First-principles data

Calculations on cubic HfIrCuIn [#216] with PET-OMAD-S (machine-learned potential) yield a softest optical mode frequency at q = 0 (negative if unstable) of 93.91 cm^-1.
With PET-OMat-S (machine-learned potential), we obtain for Sc2In2BN5 [R3m] a softest optical mode frequency at q = 0 (negative if unstable) of -570.2 cm^-1.
With r²SCAN, we obtain for trigonal TiWSi2C4 [#156] a softest optical mode frequency at q = 0 (negative if unstable) of 83.83 cm^-1.
Calculations on tetragonal BaZnGe3 [#107] with HSE yield a softest optical mode frequency at q = 0 (negative if unstable) of 85.84 cm^-1.
With GGA-PBEsol, we obtain for Sn4HgSeTe4 [R3m] a softest optical mode frequency at q = 0 (negative if unstable) of 33.10 cm^-1.
Calculations on trigonal ordered In0.25Ga0.75P [#156] ((10-10) biaxial strain, ε∥ = -3.6%, ε⊥ = 0) with GGA-PBEsol yield a softest optical mode frequency at q = 0 (negative if unstable) of 40.14 cm^-1.
With r²SCAN, we obtain for CsRbH4N2 [Pm] a softest optical mode frequency at q = 0 (negative if unstable) of 37.35 cm^-1, a one-third of the trace of the high-frequency dielectric tensor of 2.669 and a direction-averaged n(0) of 1.634.
With r²SCAN, we obtain for Sc3InN4 [Pmmm] a softest optical mode frequency at q = 0 (negative if unstable) of 129.9 cm^-1.